Calculated properties

| compound | space group | theory | formation energy [eV atom⁻¹] | expt. |
|---|---|---|---|---|
| CuSc₂AsS₂ | R3m, rhombohedral | r²SCAN | -1.51 | - |
| Al₂TiO₅ (aluminium titanate) | Pnnm, orthorhombic | HSE06 | -3.09 | Al2TiO5 (Cmcm): formation enthalpy = -2607 kJ/mol (298 K) |
| ordered Hg₀.₂₅Cd₀.₇₅S | P-43m, cubic | r²SCAN+rVV10 | -0.64 | - |
| LiAlSi₇As₂ | P3m1, trigonal | r²SCAN | -0.19 | - |
| InSb2 | P-3m1 | r²SCAN | 0.01 | - |
| TiAlGe | Cmmm | r²SCAN | -0.34 | - |
| Ba2AgP | Fm-3m | HSE06 | -0.71 | - |
| TaMn₂B₄ | Immm, orthorhombic | r²SCAN | -0.60 | - |